{"formula": "C10H12CoN2O6S", "sg": "C2/c, no. 15", "xc": "HSE06", "calculated least direct gap [eV]": 3.77}
{"formula": "BaCa2Bi2", "sg": "P-3m1, no. 164", "xc": "GW (G0W0 from r2SCAN)", "calculated least direct gap [eV]": 2.05, "quasiparticle weight at valence top": 0.76, "quasiparticle weight at conduction bottom": 0.77, "calculated band gap with spin-orbit coupling [eV]": 1.64, "calculated least direct gap with spin-orbit coupling [eV]": 1.71}
{"formula": "K4V2O7", "sg": "C2/m, no. 12", "xc": "HSE06", "calculated least direct gap [eV]": 5.11, "calculated band gap with spin-orbit coupling [eV]": 5.07}
{"formula": "In3AsSe3", "sg": "Pmn21, no. 31", "xc": "GW (G0W0 from r2SCAN)", "calculated least direct gap [eV]": 1.22, "quasiparticle weight at valence top": 0.73, "quasiparticle weight at conduction bottom": 0.78, "calculated band gap with spin-orbit coupling [eV]": 1.20, "calculated least direct gap with spin-orbit coupling [eV]": 1.22}